DFT results

DFT-PBEsol run on rhombohedral ordered Cd₀.₅Hg₀.₅S₀.₅Se₀.₅ (112̄0) [No. 160], 6.4 Å thick layer finished: E_vac − E_VBM = 5.6 eV
DFT-PBE run on tetragonal Ba₂TaSnO₆ [No. 123], substitutional niobium impurity at the tantalum site, 1/4 substitution finished: lattice parameter a = 4.191 Å, c-axis length = 8.525 Å, average of the 6 shortest interatomic distances from the doping site = 2.076 Å, atomic volume change ΔΩ/Ω0 = -0.268 %
hybrid DFT (HSE06) run on ZnSe, (11-20) film, about 8 Å thick, with S for the outermost Se finished: electron affinity (EA) = 3.5 eV
RPBE run on CoNi₃Si₄, thin film exposing the (100) face, about 8 Å thick, orientation given in the ordered crystal's axes, with aluminum in place of the outermost silicon finished: workfunction = 4.2 eV
DFT (LDA) run on orthorhombic Ir₂NiSi₆ [No. 71] finished: V/N = 14 Å^3/atom
PBE+D3(BJ) run on trigonal RhAsI [No. 156], substitutional germanium impurity at the arsenic site, 1/9 substitution finished: DOS within ~0.4 eV of EF = 0.449 states/eV per atom
DFT-PBEsol run on χ-WCo₃ finished: DOS within ~0.4 eV of EF = 0.818 states/eV per atom, spin polarization around the Fermi energy = -5.19 %, largest atomic spin magnetic moment = 0.323 Bohr magnetons
DFT (r2SCAN) run on zinc-blende aluminum monophosphide finished: E_form = -0.8 eV atom⁻¹ [expt.: formation enthalpy = -164.4 kJ/mol (zincblende, 298.15 K)]
DFT (r2SCAN) run on gamma-CuTi-type ZrAg (001), 6.5 Å thick layer (remark: doubtful: it includes the strain energy of another functional's geometry) finished: surface energy γ = 2.6 J/m2
rev-vdW-DF2 run on rhombohedral SnPS₃ [No. 148], substitutional gallium impurity at the tin site, 1/6 substitution (remark: doubtful) finished: total magnetization of the cell = 0.250 Bohr magnetons, largest atomic spin magnetic moment = 0.062 Bohr magnetons
DFT-PBE run on orthorhombic ordered Hf₀.₅Ti₀.₅N (001) [No. 59], 10.5 Å thick layer finished: nearest-neighbor distance averaged over all atoms = 2.172 Å, geometric slab thickness excluding atomic radii = 9.206 Å, smallest interatomic separation = 2.152 Å
DFT-PBE run on α-calcium pentafluoroaluminate, neutral aluminum vacancy, 28-atom cell, chemical potentials of the pure elements finished: formation energy E_f = 16.7 eV